DFT results

| crystal | space group | case | functional | remark | result | observed |
|---|---|---|---|---|---|---|
| Ca4 F4 Se1 Te1 | Cmmm | - | HSE06 hybrid DFT | doubtful: it includes the strain energy of another functional's geometry | energy relative to the composition-weighted average of Ca2TeF2 and Ca2SeF2 in their I4/mmm forms 8.763 meV/atom | - |
| Be4 Ti1 Zr1 | Immm | under biaxial strain of -0.5% in the (001) plane | PET-MAD-S 1.6 (machine-learned potential) | without LO-TO splitting | highest Γ-point phonon frequency 608 1/cm | - |
| VW | Pm-3m | - | HSE06 hybrid DFT | - | near-Fermi-level density of states (DOS, window half-width ≈ 0.4 eV) 0.737 states/eV per atom | - |
| chalcostibite copper antimony disulfide | Pnma | - | DD-r²SCANH | - | computed band gap 1.5 eV | band gap = 1.5 eV (approximate) |
| Mo5 Sc1 | C2/m | external pressure of 3 GPa | DFT (PBEsol) | - | near-Fermi-level density of states (DOS, window half-width ≈ 0.2 eV) 0.667 states/eV per atom | - |
| Ag1 Zn3 Zr4 | P4/mmm | - | HSE06 hybrid DFT | doubtful: it includes the strain energy of another functional's geometry | formation energy from the elements -0.2 eV atom⁻¹ | - |
| Hf2Nb2Ga | I4/mmm | - | DFT (PBEsol) | - | softest optical mode frequency at q = 0 (negative if unstable) 81.72 1/cm; ab-plane electron-phonon resistivity at 300 K 23.30 μΩ·cm; 300 K lattice-scattering resistivity along c 75.49 μΩ·cm; electron-phonon coupling constant λ 0.699; electron mean free path (EMFP) at 300 K 3.137 nm | - |
| Co1 Ni3 | I4/mmm | - | r²SCAN+SOC | - | computed band gap 0.0 eV | - |
| Cs4 In4 Po1 Te3 | I4mm | - | DFT (PBEsol) | - | near-Fermi-level density of states (DOS, window half-width ≈ 0.4 eV) 0.266 states/eV per atom | - |
| Al2 Pt1 Rh1 | I4/mmm | - | mBEEF | - | near-Fermi-level density of states (DOS, window half-width ≈ 0.2 eV) 0.233 states/eV per atom; average band velocity magnitude at EF 9.429 10⁵ m/s | - |
| Ba2As | Fm-3m | - | rev-vdW-DF2 | - | near-Fermi-level density of states (DOS, window half-width ≈ 0.2 eV) 0.772 states/eV per atom; average band velocity magnitude at EF 3.555 10⁵ m/s | - |
| Li6YLuAs4 | C2/m | - | HSE06 hybrid DFT | - | computed band gap 0.6 eV | - |
| Sc3PdC | I4/mcm | - | HSE06 hybrid DFT | - | near-Fermi-level density of states (DOS, window half-width ≈ 0.2 eV) 0.721 states/eV per atom | - |
| B1 Ga2 P3 | P3m1 | +1.2% uniaxial strain parallel to [0001] | PET-OMat-S (machine-learned potential) | - | elastic strain energy 1.529 meV/atom; longitudinal stress in uniaxial tension (+) or compression (−) 2.333 GPa | - |
| Hf1 Si2 Ta1 | P4/mmm | - | HSE12 | - | near-Fermi-level density of states (DOS, window half-width ≈ 0.2 eV) 0.478 states/eV per atom; average band velocity magnitude at EF 5.940 10⁵ m/s | - |
| beta-gallium(III) oxide | - | under biaxial strain of +3% in the (010) plane | DFT (PBEsol) | - | elastic strain energy 19.76 meV/atom; half-trace of the in-plane stress tensor (compression negative) 9.643 GPa | - |